Formula & Space group & Method & Inverse range of the screening [Å⁻¹] \\
\hline
InPaO4 & C2/c & a fit to the RPA's screening (on r²SCAN's bands) & 1.44 \\
double perovskite BiBr$_{6}$Cs$_{2}$Na & - & a fit to the RPA's screening (on r²SCAN's bands) & 1.14 \\
chalcopyrite ZnSiP2 & I-42d & a fit to the RPA's screening (on r²SCAN's bands) & 1.26 \\
Cl$_{4}$SeTl$_{2}$ & P4/mmm, no. 123 & a fit to the RPA's screening (on r²SCAN's bands) & 1.18 \\